1. antiferroelectric potassium cyanide, (001) slab, 5.3-Å-thick slab: PET-OMAD-S (machine-learned potential) γ_surf 0.27 J/m^2
2. hexagonal BaLaPt8B2 (P6/mmm), neutral C interstitial defect, supercell size: 36 atoms: HSE electronic density of states near the Fermi level (within about 0.4 eV) 0.268 states/eV per atom
3. rhombohedral RbAlSbH (R3m): GGA-PBEsol (remark: without LO-TO splitting) maximum zone-center phonon frequency (no LO-TO splitting) 1551 cm-1
4. tetragonal Ba2Au3Zn4Ge (P-4m2), neutral Au self-interstitial, 30 atoms per supercell, pure elements as reference: BEEF-vdW (remark: doubtful: it includes the strain energy of another functional's geometry) energy of formation 1.51 eV
5. rhombohedral Ca2LaBiO6 (R-3), (11-20) slab, 9.0-Å-thick slab: HSE γ_surf 0.91 J/m^2
6. Al8C3N4 (R-3m), Ta substituting for Al (next to 3 C), 1 in 24: r²SCAN substitution energy E_sub 1.20 eV
7. monoclinic BiTe2 (C2/m), sheet, 3L: HISS (remark: doubtful) electron effective mass 0.38 mₑ
8. α-PbO2-type germanium dioxide (Pbcn), Ru dopant on a Ge site, 1 of 8 replaced: r2SCAN+D3(BJ) net spin magnetisation per cell 2 Bohr magnetons, maximum local spin moment 1.237 Bohr magnetons
9. monoclinic ScAlGe (C2/m), (100) slab, 12.3-Å-thick slab: HSE12+SOC (remark: doubtful: it includes the strain energy of another functional's geometry) γ_surf 1.06 J/m^2
10. KBrF4 (I4/mcm), Se substituting for F, 1 in 16: WC theoretical energy gap between occupied and unoccupied states 0.479 eV
11. H6AlO4I (C2/c), Sn substituting for Al, 1 in 4: PBEsol+D3(BJ) (remark: doubtful: it includes the strain energy of another functional's geometry) substitution energy E_sub 5.51 eV
12. Fe3In (P63/mmc), neutral Fe-on-In antisite, 24-atom cell: r²SCAN average outward displacement of the defect's nearest neighbors -0.119 Å, greatest distance moved by any host atom 0.408 Å
13. TiAu3Zn2 (P4/mmm), (110) surface, 8.6 Å film: WC E_vac − EF 4.48 eV
14. monoclinic CuGaSTe (Cc): BEEF-vdW electron effective mass 0.10 mₑ
15. cubic Hf6Zr2N (Fm-3m), (111) slab, 15.4-Å-thick slab: r2SCAN+SOC (remark: doubtful: it includes the strain energy of another functional's geometry) γ_surf 1.89 J/m^2
16. InGa2Te3, neutral Te monovacancy (site 6 of 6) in a sheet, supercell size: 36 atoms: GGA-PBEsol thickness t measured between outermost atomic centres 5.720 Å, average outward displacement of the defect's nearest neighbors -0.348 Å, greatest distance moved by any host atom 0.451 Å
17. HfNbCSn (P-3m1): MACE-MPA-0 (machine-learned potential) min. optical phonon freq. at Γ (imag. as negative) 58.35 cm-1
18. orthorhombic AuBiOS (Cmme): r²SCAN electronic density of states near the Fermi level (within about 0.4 eV) 0.039 states/eV per atom
19. monoclinic W2MoS4Te2 (Cm): SG4 (remark: doubtful: it includes the strain energy of another functional's geometry) E_form -0.64 eV/atom
20. orthorhombic MgW2O6 (Pmn21): HISS (remark: doubtful: the cell isn't fully relaxed) electronic density of states near the Fermi level (within about 0.4 eV) 0.263 states/eV per atom
21. Na2Li2PtO4 (Cm): r²SCAN atomic volume 11.8 Å^3/atom
22. tetragonal Mg3Zr4 (I4/mmm), (001) slab, 16.9-Å-thick slab: r²SCAN ⟨dNN⟩ 3.079 Å, separation of the film's two opposite outermost atomic planes 14.35 Å, closest atom–atom distance 3.079 Å
23. orthorhombic SrCaMg2Zn2Ge4 (C222): GGA-PBEsol atomic volume 20.8 Å^3/atom
24. cubic Ca4Ir (Pm-3m), neutral Ca monovacancy (2-fold site), supercell size: 40 atoms: GGA-PBEsol electronic density of states near the Fermi level (within about 0.4 eV) 0.646 states/eV per atom